DFT results

SiO2(110) (rutile type)–Sn(100) interface by r2SCAN+rVV10 -> spacing 2.27 Å